Relaxed structures from a DFT study of CH3CH2CH adsorbed on Si/Ti-terminated Ti5Si3(0001)

They can include metastable forms and reference structures, such as a clean host or a free molecule. Learned potentials proposed many of the starting structures, and made any amorphous part.

A slab (C3H6Si36Ti54, net moment 2.2 μB), relaxed in rev-vdW-DF2 with the first 48 atoms held:
99
Lattice="12.894 0 0 -6.447 11.1665 0 0 0 25" pbc="T T F"
Si 6.447 0.807 6
Si 2.525 1.458 6
Si 10.369 1.458 6
Ti 0 1.858 6
Ti 4.838 2.793 6
Ti 8.056 2.793 6
Si 0 4.529 6
Si 3.922 5.18 6
Si 8.972 5.18 6
Ti 6.447 5.58 6
Ti -1.609 6.515 6
Ti 1.609 6.515 6
Si 6.447 8.251 6
Si -2.525 8.902 6
Si 2.525 8.902 6
Ti 0 9.303 6
Ti -4.838 10.237 6
Ti 4.838 10.237 6
Ti 4.298 0 7.276
Ti 8.596 0 7.276
Ti -2.149 3.722 7.276
Ti 2.149 3.722 7.276
Ti -4.298 7.444 7.276
Ti 4.298 7.444 7.276
Ti 1.609 0.929 8.552
Ti 11.285 0.929 8.552
Ti 6.447 1.864 8.552
Si 3.922 2.264 8.552
Si 8.972 2.264 8.552
Si 0 2.915 8.552
Ti 4.838 4.651 8.552
Ti 8.056 4.651 8.552
Ti 0 5.586 8.552
Si -2.525 5.987 8.552
Si 2.525 5.987 8.552
Si 6.447 6.637 8.552
Ti -1.609 8.373 8.552
Ti 1.609 8.373 8.552
Ti 6.447 9.308 8.552
Si -3.922 9.709 8.552
Si 3.922 9.709 8.552
Si 0 10.36 8.552
Ti 4.298 0 9.829
Ti 8.596 0 9.829
Ti -2.149 3.722 9.829
Ti 2.149 3.722 9.829
Ti -4.298 7.444 9.829
Ti 4.298 7.444 9.829
Ti -1.567 6.539 11.036
Ti 1.564 6.542 11.031
Ti 0.002 9.277 11.026
Si 6.448 0.761 11.127
Si 2.544 1.465 11.069
Si 10.345 1.47 11.084
Ti 0.001 1.819 11.087
Ti 4.86 2.807 11.091
Ti 8.033 2.81 11.078
Si 0.002 4.493 11.118
Si 3.875 5.207 11.124
Si 9.027 5.208 11.146
Ti 6.45 5.549 11.083
Si 6.446 8.224 11.08
Si -2.557 8.923 11.089
Si 2.549 8.916 11.124
Ti -4.871 10.253 11.082
Ti 4.864 10.251 11.087
Ti 4.244 0.021 12.539
Ti 2.142 3.654 12.532
Ti 4.327 7.479 12.536
Ti 8.565 7.491 12.542
Ti 2.196 11.162 12.54
Ti -2.111 3.67 12.551
Ti -1.489 8.316 13.434
Ti 1.633 0.925 13.467
Ti 11.265 0.931 13.473
Ti 6.451 1.895 13.476
Ti 4.864 4.638 13.467
Ti 8.009 4.619 13.471
Ti 0.012 5.629 13.54
Si -2.612 5.936 13.496
Si 2.552 5.957 13.504
Ti 1.507 8.309 13.504
Ti 6.451 9.29 13.468
Si -0.007 10.416 13.525
Si 3.963 2.285 13.725
Si 8.946 2.276 13.693
Si 0.012 2.858 13.722
Si 6.447 6.601 13.703
Si -3.937 9.72 13.712
Si 3.948 9.716 13.708
C -0.319 7.306 14.82
H -1.044 8.011 15.332
H 0.592 5.415 15.524
C 0.165 6.39 15.928
H 2.15 7.274 16.17
H -0.681 6.08 16.568
C 1.281 6.995 16.79
H 0.914 7.894 17.305
H 1.632 6.277 17.546

A slab (C3H6Si36Ti54, net moment 1.1 μB), relaxed in rev-vdW-DF2 with the first 48 atoms held:
99
Lattice="12.894 0 0 -6.447 11.1665 0 0 0 25" pbc="T T F"
Si 6.447 0.807 6
Si 2.525 1.458 6
Si 10.369 1.458 6
Ti 0 1.858 6
Ti 4.838 2.793 6
Ti 8.056 2.793 6
Si 0 4.529 6
Si 3.922 5.18 6
Si 8.972 5.18 6
Ti 6.447 5.58 6
Ti -1.609 6.515 6
Ti 1.609 6.515 6
Si 6.447 8.251 6
Si -2.525 8.902 6
Si 2.525 8.902 6
Ti 0 9.303 6
Ti -4.838 10.237 6
Ti 4.838 10.237 6
Ti 4.298 0 7.276
Ti 8.596 0 7.276
Ti -2.149 3.722 7.276
Ti 2.149 3.722 7.276
Ti -4.298 7.444 7.276
Ti 4.298 7.444 7.276
Ti 1.609 0.929 8.552
Ti 11.285 0.929 8.552
Ti 6.447 1.864 8.552
Si 3.922 2.264 8.552
Si 8.972 2.264 8.552
Si 0 2.915 8.552
Ti 4.838 4.651 8.552
Ti 8.056 4.651 8.552
Ti 0 5.586 8.552
Si -2.525 5.987 8.552
Si 2.525 5.987 8.552
Si 6.447 6.637 8.552
Ti -1.609 8.373 8.552
Ti 1.609 8.373 8.552
Ti 6.447 9.308 8.552
Si -3.922 9.709 8.552
Si 3.922 9.709 8.552
Si 0 10.36 8.552
Ti 4.298 0 9.829
Ti 8.596 0 9.829
Ti -2.149 3.722 9.829
Ti 2.149 3.722 9.829
Ti -4.298 7.444 9.829
Ti 4.298 7.444 9.829
Ti 8.031 2.808 11.046
Si 6.452 0.764 11.083
Si 2.55 1.474 11.099
Si 10.331 1.476 11.107
Ti -0.009 1.827 11.079
Ti 4.874 2.809 11.083
Si -0.001 4.493 11.095
Si 3.892 5.201 11.103
Si 8.999 5.195 11.107
Ti 6.447 5.543 11.052
Ti -1.583 6.531 11.084
Ti 1.577 6.53 11.079
Si 6.444 8.206 11.107
Si -2.557 8.919 11.092
Si 2.546 8.915 11.079
Ti -0.005 9.267 11.079
Ti -4.871 10.247 11.079
Ti 4.864 10.252 11.09
Ti -2.152 3.738 12.542
Ti 2.154 3.73 12.544
Ti -4.283 7.437 12.54
Ti 4.264 7.465 12.533
Ti 2.149 11.129 12.534
Ti -2.148 11.165 12.534
Ti 1.57 0.908 13.448
Ti 6.443 1.902 13.448
Ti 11.29 0.926 13.473
Ti 7.979 4.608 13.469
Ti 4.838 4.656 13.509
Ti -0.012 5.573 13.468
Ti -1.629 8.378 13.469
Ti 1.605 8.382 13.461
Ti 6.444 9.315 13.472
Si 8.964 2.247 13.607
Si 6.431 6.639 13.6
Si 3.918 2.259 13.651
Si -0.004 2.886 13.674
Si -2.513 5.995 13.691
Si 2.477 6.012 13.673
Si -3.953 9.723 13.675
Si 3.955 9.73 13.707
Si -0.006 10.331 13.672
C 5.488 3.15 14.858
H 6.087 2.348 15.379
H 4.503 5.008 15.551
C 4.988 4.068 15.962
H 6.899 5.021 16.395
H 4.153 3.594 16.509
C 6.088 4.503 16.932
H 6.513 3.629 17.448
H 5.691 5.193 17.69

A slab (C3H6Si36Ti54, net moment 2.2 μB), relaxed in rev-vdW-DF2 with the first 48 atoms held:
99
Lattice="12.894 0 0 -6.447 11.1665 0 0 0 25" pbc="T T F"
Si 6.447 0.807 6
Si 2.525 1.458 6
Si 10.369 1.458 6
Ti 0 1.858 6
Ti 4.838 2.793 6
Ti 8.056 2.793 6
Si 0 4.529 6
Si 3.922 5.18 6
Si 8.972 5.18 6
Ti 6.447 5.58 6
Ti -1.609 6.515 6
Ti 1.609 6.515 6
Si 6.447 8.251 6
Si -2.525 8.902 6
Si 2.525 8.902 6
Ti 0 9.303 6
Ti -4.838 10.237 6
Ti 4.838 10.237 6
Ti 4.298 0 7.276
Ti 8.596 0 7.276
Ti -2.149 3.722 7.276
Ti 2.149 3.722 7.276
Ti -4.298 7.444 7.276
Ti 4.298 7.444 7.276
Ti 1.609 0.929 8.552
Ti 11.285 0.929 8.552
Ti 6.447 1.864 8.552
Si 3.922 2.264 8.552
Si 8.972 2.264 8.552
Si 0 2.915 8.552
Ti 4.838 4.651 8.552
Ti 8.056 4.651 8.552
Ti 0 5.586 8.552
Si -2.525 5.987 8.552
Si 2.525 5.987 8.552
Si 6.447 6.637 8.552
Ti -1.609 8.373 8.552
Ti 1.609 8.373 8.552
Ti 6.447 9.308 8.552
Si -3.922 9.709 8.552
Si 3.922 9.709 8.552
Si 0 10.36 8.552
Ti 4.298 0 9.829
Ti 8.596 0 9.829
Ti -2.149 3.722 9.829
Ti 2.149 3.722 9.829
Ti -4.298 7.444 9.829
Ti 4.298 7.444 9.829
Ti -1.566 6.539 11.035
Ti 1.567 6.541 11.031
Ti 0.003 9.276 11.027
Si 6.448 0.76 11.128
Si 2.544 1.466 11.07
Si 10.346 1.47 11.083
Ti 0.001 1.82 11.088
Ti 4.86 2.807 11.091
Ti 8.033 2.81 11.078
Si 0.002 4.493 11.117
Si 3.876 5.207 11.124
Si 9.028 5.209 11.146
Ti 6.45 5.549 11.082
Si 6.446 8.224 11.08
Si -2.556 8.923 11.092
Si 2.55 8.917 11.123
Ti -4.871 10.253 11.083
Ti 4.864 10.252 11.087
Ti 4.243 0.019 12.54
Ti -2.111 3.668 12.549
Ti 2.142 3.656 12.531
Ti 4.325 7.479 12.538
Ti 8.563 7.494 12.541
Ti 2.197 11.163 12.54
Ti -1.485 8.312 13.44
Ti 1.633 0.927 13.468
Ti 11.266 0.933 13.473
Ti 6.451 1.895 13.476
Ti 4.861 4.639 13.47
Ti 8.005 4.618 13.469
Ti 0.006 5.635 13.533
Si -2.618 5.934 13.486
Si 2.55 5.959 13.511
Ti 1.506 8.309 13.501
Ti 6.452 9.29 13.469
Si -0.006 10.418 13.522
Si 3.963 2.285 13.723
Si 8.945 2.276 13.695
Si 0.012 2.862 13.724
Si 6.446 6.601 13.701
Si -3.937 9.72 13.717
Si 3.95 9.718 13.708
C -0.282 7.318 14.82
H -1.011 8.019 15.334
H 0.582 5.396 15.499
C 0.188 6.383 15.918
H 1.107 6.767 16.4
H -1.766 5.619 16.5
C -0.872 6.053 16.972
H -1.174 6.963 17.512
H -0.482 5.332 17.705

A slab (C3H6Si36Ti54, net moment 1.2 μB), relaxed in rev-vdW-DF2 with the first 48 atoms held:
99
Lattice="12.894 0 0 -6.447 11.1665 0 0 0 25" pbc="T T F"
Si 6.447 0.807 6
Si 2.525 1.458 6
Si 10.369 1.458 6
Ti 0 1.858 6
Ti 4.838 2.793 6
Ti 8.056 2.793 6
Si 0 4.529 6
Si 3.922 5.18 6
Si 8.972 5.18 6
Ti 6.447 5.58 6
Ti -1.609 6.515 6
Ti 1.609 6.515 6
Si 6.447 8.251 6
Si -2.525 8.902 6
Si 2.525 8.902 6
Ti 0 9.303 6
Ti -4.838 10.237 6
Ti 4.838 10.237 6
Ti 4.298 0 7.276
Ti 8.596 0 7.276
Ti -2.149 3.722 7.276
Ti 2.149 3.722 7.276
Ti -4.298 7.444 7.276
Ti 4.298 7.444 7.276
Ti 1.609 0.929 8.552
Ti 11.285 0.929 8.552
Ti 6.447 1.864 8.552
Si 3.922 2.264 8.552
Si 8.972 2.264 8.552
Si 0 2.915 8.552
Ti 4.838 4.651 8.552
Ti 8.056 4.651 8.552
Ti 0 5.586 8.552
Si -2.525 5.987 8.552
Si 2.525 5.987 8.552
Si 6.447 6.637 8.552
Ti -1.609 8.373 8.552
Ti 1.609 8.373 8.552
Ti 6.447 9.308 8.552
Si -3.922 9.709 8.552
Si 3.922 9.709 8.552
Si 0 10.36 8.552
Ti 4.298 0 9.829
Ti 8.596 0 9.829
Ti -2.149 3.722 9.829
Ti 2.149 3.722 9.829
Ti -4.298 7.444 9.829
Ti 4.298 7.444 9.829
Si 6.451 0.771 11.103
Si 2.549 1.47 11.095
Si 10.328 1.478 11.105
Ti -0.009 1.827 11.08
Ti 4.868 2.816 11.086
Ti 8.025 2.813 11.055
Si -0.002 4.494 11.091
Si 3.888 5.206 11.088
Si 9 5.197 11.104
Ti 6.448 5.552 11.05
Ti -1.582 6.531 11.082
Ti 1.577 6.529 11.078
Si 6.444 8.21 11.105
Si -2.557 8.919 11.095
Si 2.548 8.914 11.081
Ti -0.003 9.269 11.081
Ti -4.869 10.245 11.078
Ti 4.864 10.254 11.09
Ti 4.306 -0.001 12.54
Ti -2.148 3.735 12.541
Ti 2.143 3.722 12.532
Ti -4.29 7.433 12.541
Ti 4.271 7.464 12.536
Ti 2.15 11.13 12.534
Ti 1.566 0.902 13.441
Ti 11.285 0.926 13.473
Ti 6.445 1.861 13.51
Ti 4.866 4.622 13.457
Ti 7.994 4.614 13.466
Ti -0.003 5.568 13.468
Ti -1.627 8.371 13.468
Ti 1.614 8.365 13.462
Ti 6.447 9.31 13.474
Si 3.908 2.261 13.649
Si 8.96 2.254 13.608
Si 6.428 6.63 13.617
Si -0.004 2.879 13.68
Si -2.508 5.993 13.685
Si 2.501 5.994 13.667
Si -3.949 9.72 13.673
Si 3.956 9.727 13.705
Si -0.002 10.307 13.673
C 5.437 3.148 14.869
H 5.068 4.077 15.394
H 6.581 1.373 15.538
C 5.977 2.238 15.961
H 4.234 0.974 16.29
H 6.72 2.796 16.556
C 4.917 1.611 16.871
H 4.324 2.397 17.364
H 5.39 0.994 17.649
